Calculated properties

Compound; Case; Method; Remark; Result
a free-standing (11-20) film of 10 cation layers cut from wurtzite (P63mc) ZnO; with 1 H2O taken up on each face per 29 Å² cell; r2SCAN+rVV10; not checked against measurements; "average bond length of 3-fold coordinated surface O 1.93 angstrom; mean Bader charge q_B of μ_3-O at the surface -1.25 e; mean H2O–cation bond distance for surface H2O with 1 cation neighbour 2.05 angstrom; average Bader charge of surface H2O bonded to 1 cation 0.03 e"
a free-standing (112) film of 8 cation layers cut from tetragonal (P42/nmc) ZrO2; indexed on a 3.6 × 3.6 × 5.2 Å cell, with 4 H2O taken up on each face per 37 Å² cell; r2SCAN+rVV10; "not checked against measurements; it may have no barrier to the lower form; only metastable"; "average bond length of 3-fold coordinated surface O 2.09 angstrom; mean Bader charge q_B of μ_3-O at the surface -1.29 e; mean OH–cation bond distance for surface OH with 1 cation neighbour 2.18 angstrom; average Bader charge of surface OH bonded to 1 cation -0.69 e; mean surface M–(μ_3-OH) distance 2.37 angstrom; average net charge from Bader analysis of surface OH attached to 3 metal centers -0.71 e"